Simulation summary

| Compound | Space group | System | Method | Remark | Result |
|---|---|---|---|---|---|
| Ca2Cu2ZnO2S2 | I4/mmm | -3% biaxial strain in the (100) plane | DFT-PBEsol | - | hole effective mass m_h* harmonically averaged over directions 0.685 m₀; energy relative to the unstrained structure 15.25 meV atom⁻¹; average in-plane stress (tensile positive) -5.881 GPa |
| C26H8Br2F14N2O4 | P-1 | under 0.5 GPa | r2SCAN+rVV10 | doubtful | hole effective mass m_h* harmonically averaged over directions 4.823 m₀ |
| BaCaNH | P63mc | uniaxial strain ∥ [0001]: +2.4%, transverse dimensions constant | TASK | doubtful | hole effective mass m_h* harmonically averaged over directions 2.069 m₀ |
| H2Ca2O3 | P-3m1 | -1.6% uniaxial strain along [11-20] | DFT (LDA) | doubtful | hole effective mass m_h* harmonically averaged over directions 1.367 m₀ |
| C12H14N4O2 | P21/c | at 6 GPa | HSE06+D3 | doubtful | hole effective mass m_h* harmonically averaged over directions 5.108 m₀ |
| In6GaAlN8 | P3m1 | +2.4% equibiaxial strain in (0001) | DFT-PBEsol | doubtful: the gap is so narrow that the bands may be inverted | hole effective mass m_h* harmonically averaged over directions 0.427 m₀ |
| PbMnZnF6 | P312 | - | BEEF-vdW | doubtful | hole effective mass m_h* harmonically averaged over directions 5.156 m₀ |
| cubic perovskite NaNbO3 | - | - | DFT-PBEsol | doubtful | hole effective mass m_h* harmonically averaged over directions 1.593 m₀ |
| Ba2SrTi3O9 | Cm | - | optB88-vdW | doubtful | hole effective mass m_h* harmonically averaged over directions 1.182 m₀ |
| SiI3At | Pmn21 | - | rev-vdW-DF2 | - | hole effective mass m_h* harmonically averaged over directions 0.965 m₀ |
| MgCd2Se3 | P3m1 | on the lattice of MgCd2S3 | DFT-PBEsol | - | hole effective mass m_h* harmonically averaged over directions 0.274 m₀ |
| Ge2H6O2S | Cmcm | ε_[010] = -1.5%, uniaxial | PBEsol+D3(BJ) | - | hole effective mass m_h* harmonically averaged over directions 1.440 m₀ |
| In3Al3P4As2 | P3m1 | +3% equibiaxial strain in (0001) | DFT-r2SCAN | - | hole effective mass m_h* harmonically averaged over directions 0.268 m₀; energy relative to the unstrained structure 20.19 meV atom⁻¹; average in-plane stress (tensile positive) 4.342 GPa |
| α-BaZrP2O8 | C2/m | - | rSCAN | doubtful | hole effective mass m_h* harmonically averaged over directions 2.639 m₀ |
| Cs2SrF4 | I4/mmm | - | r2SCAN+D4 | doubtful | hole effective mass m_h* harmonically averaged over directions 4.654 m₀ |
| CsAgS3 | C2/c | -1% equibiaxial strain in (001) | DFT-PBEsol | - | hole effective mass m_h* harmonically averaged over directions 1.282 m₀; energy relative to the unstrained structure 0.506 meV atom⁻¹; average in-plane stress (tensile positive) -0.268 GPa |